Simulation summary

Q: What does BLYP give for a Na substitutional on Sr (4-fold site) in SrHfO$_3$ (Cmcm) (25% Na doping)?
A: The net spin moment of the cell is 0.925 μB and the largest spin moment on one atom is 0.108 μB.